Calculated properties

crystal, space group, theory, energy relative to the F-43m structure [meV/atom]
InBi, P63/mmc, PET-OMat-S (machine-learned potential), 44.00
ordered In0.5Al0.5Sb, R3m, PET-MAD-S 1.6+D3(BJ) (machine-learned potential), 0.01
TiSiO4, Cmcm, SevenNet-0 (machine-learned potential), 128.7